At the r²SCAN shifted to the HSE06 gap level, KNaSiF6 (potassium sodium hexafluorosilicate) [No. 62] shows a long-wavelength index of refraction of 1.35, an optical permittivity ε_opt of 1.82, an index of refraction n for 589 nm light of 1.35, an optical birefringence (λ → ∞) of 0.001, a Δn(589 nm) of 0.001 and an Abbe number of 140.
According to r2SCAN, CaRuCu [No. 74] has a density of electronic states at εF of 0.43 per eV per atom.
At the r2SCAN level, Sr2AuIn5 [No. 63] shows an occupation n_5d per Au atom of 9.7, an occupied Au 5d band centre relative to EF of -4.61 eV, an occupation n_5s per In atom of 1.2, an occupied In 5s band centre relative to EF of -5.58 eV, an occupation n_5p per In atom of 2.3 and an occupied In 5p band centre relative to EF of -2.82 eV.
At the r²SCAN+rVV10 level, Ag5Si2Te7 [C2] shows a V/N of 29.8 Å³ per atom.
According to r2SCAN, ZrTi2Sb3 [No. 26] has a bulk modulus B of 88 GPa.
According to HSE06, Bi2NiO6 [P42/mnm] has a largest magnitude of the magnetisation integrated over one Ni-centred atomic sphere of 1.71 μ_B.
According to r²SCAN+rVV10, FrAsS3 [No. 71] has an occupation n_4s per As atom of 1.4, a barycentre of the filled part of the As 4s band referenced to the valence band edge Ev of -12.68 eV, an occupation n_4p per As atom of 2.8, an occupation n_3p per S atom of 4.6 and a barycentre of the filled part of the S 3p band referenced to the valence band edge Ev of -1.70 eV.
According to r²SCAN+rVV10, Tc2SeS3 [P-1] has a hole effective mass at 17° from the normal to the ac plane of 0.81 m0, a valence-band hole effective mass at an angle of 20° to c of 1.1 m0 and a hole band mass in a direction inclined at 3° to [100] of 3.1 m0.
At the r2SCAN level, TaFe5 [No. 216] shows a ħω_p of 3.96 eV, a square root of the mean-square Fermi velocity of 3.66 ×10⁵ m/s, a resistivity–mean free path product (ρλ) of 12.0 ×10⁻¹⁶ Ω m² and a charge-current spin polarization Pj of 12 %.
According to r²SCAN+rVV10, Li3Tl3MgCl8 [No. 166] has an average Li Bader charge of 0.92 e, an average Tl Bader charge of 0.72 e, an average Mg Bader charge of 1.74 e and an average Cl Bader charge of -0.83 e.
At the r2SCAN level, La13Gd3O24 [P1] shows an average electron effective mass of 0.74 m0.
According to r2SCAN, Co2VSn [No. 225] has a calculated band gap of 0.00 eV.
At the r2SCAN level, MoMn2GeN [No. 127] shows an average Mo Bader charge of 0.78 e, an average Mn Bader charge of 0.76 e, an average Ge Bader charge of -0.69 e and an average N Bader charge of -1.61 e.
At the r2SCAN level, Sc4RuIr3 [I4/mmm] shows a ratio of absorption cross-section to particle volume for a small sphere suspended in water at wavelengths of 400 to 700 nm of 20 μm²/μm³ and a ratio of absorption cross-section to particle volume for a small sphere suspended in water at wavelengths of 700 to 1350 nm of 4.3 μm²/μm³.
At the r2SCAN level, Ni3Pt4Al [No. 139] shows a heat of formation of -0.42 eV/atom.
At the r²SCAN+U level, CaScCr2O8 [I-4m2] shows an Im ε_inter at ħω = 3 eV of 3.8 and an Im ε_inter at ħω = 5 eV of 4.8.